{"formula": "Pb2PoO6", "sg": "P-31m", "case": "(0001) surface", "xc": "r2SCAN meta-GGA", "surface energy per unit area [J/m^2]": 0.8}
{"formula": "K₁₅Sc₇Ir₈O₃₀", "sg": "C2/m", "case": "(403)-oriented surface", "xc": "r2SCAN meta-GGA", "remark": "may be polar", "surface energy per unit area [J/m^2]": 0.9}
{"formula": "CaLaAlSi", "sg": "Amm2", "case": "(001)-oriented surface", "xc": "DFT (PBEsol)", "surface energy per unit area [J/m^2]": 0.6}
{"formula": "GeSi3C4", "sg": "I-42m", "case": "(112) surface", "xc": "r2SCAN+rVV10", "remark": "may be polar", "surface energy per unit area [J/m^2]": 3.6}
{"formula": "Th₂Ta₂C₃", "sg": "C2/m", "case": "(001)-oriented surface", "xc": "DFT (PBEsol)", "surface energy per unit area [J/m^2]": 1.4}
{"formula": "Mg₃Zn₁₂GeF₃₂", "sg": "Cmmm", "case": "(100)-oriented surface", "xc": "r2SCAN+rVV10", "surface energy per unit area [J/m^2]": 0.7}
{"formula": "CuP2O6", "sg": "C2/c", "case": "(10-1) surface", "xc": "r2SCAN+U+rVV10", "surface energy per unit area [J/m^2]": 0.7}
{"formula": "Hg₃Te₂Se", "sg": "Imm2", "case": "(130)-oriented surface", "xc": "r2SCAN+rVV10", "surface energy per unit area [J/m^2]": 0.2}
{"formula": "AcO", "sg": "P-3m1", "case": "(10-13)-oriented surface", "xc": "r2SCAN+rVV10", "surface energy per unit area [J/m^2]": 0.7}
{"formula": "Nb3Si5As", "sg": "C2", "case": "(100) surface", "xc": "r2SCAN+rVV10", "surface energy per unit area [J/m^2]": 2.1}
{"formula": "Ti₂SbTe₂", "sg": "P6₃/mmc", "case": "(0001)-oriented surface", "xc": "r2SCAN meta-GGA", "surface energy per unit area [J/m^2]": 0.1}
{"formula": "Cr₃Nb₅Se₂₀", "sg": "Pm", "case": "(10-1)-oriented surface", "xc": "r2SCAN+rVV10", "surface energy per unit area [J/m^2]": 0.2}
{"formula": "CuMg₂₃Cd₇GaO₃₂", "sg": "P1", "case": "(210)-oriented surface", "xc": "r2SCAN meta-GGA", "remark": "may be polar", "surface energy per unit area [J/m^2]": 1.2}
{"formula": "RhGeTe", "sg": "P2₁/c", "case": "(100)-oriented surface", "xc": "r2SCAN+rVV10", "surface energy per unit area [J/m^2]": 1.0}
{"formula": "WNiP₈", "sg": "P-31c", "case": "(0001)-oriented surface, alternative slab cut, spin polarization off", "xc": "r2SCAN meta-GGA", "surface energy per unit area [J/m^2]": 1.1}
{"formula": "In₁₆SnSe₈S₁₅", "sg": "Cm", "case": "(110)-oriented surface", "xc": "r2SCAN meta-GGA", "remark": "perhaps lowered by a distortion", "surface energy per unit area [J/m^2]": 0.3}
{"formula": "ordered AgMg₀.₅Cd₀.₅I₃", "sg": "R3", "case": "(10-14)-oriented surface", "xc": "r2SCAN meta-GGA", "surface energy per unit area [J/m^2]": 0.1}
{"formula": "Sc2C", "sg": "Fd-3m", "case": "(100) surface", "xc": "r2SCAN meta-GGA", "surface energy per unit area [J/m^2]": 1.2}
{"formula": "ZrNi₄Ge₂", "sg": "P4₂/mnm", "case": "(110)-oriented surface, non-spin-polarized", "xc": "DFT-LDA", "surface energy per unit area [J/m^2]": 2.2}
{"formula": "ZrSi2-type HfGe₂", "case": "(021)-oriented surface", "xc": "r2SCAN meta-GGA", "surface energy per unit area [J/m^2]": 1.0}
{"formula": "NiRh₃Al₅O", "sg": "P-4m2", "case": "(001)-oriented surface", "xc": "DFT (PBEsol)", "surface energy per unit area [J/m^2]": 0.0}
{"formula": "HfPd₄PtAu₄", "sg": "Cmmm", "case": "(010)-oriented surface", "xc": "r2SCAN meta-GGA", "surface energy per unit area [J/m^2]": 0.9}
{"formula": "TaW₃C₄", "sg": "P-6m2", "case": "(11-20)-oriented surface", "xc": "r2SCAN meta-GGA", "surface energy per unit area [J/m^2]": 3.6}
{"formula": "Sr2InMoO5N", "sg": "Cmc21", "case": "(110) surface", "xc": "r2SCAN meta-GGA", "surface energy per unit area [J/m^2]": 0.5}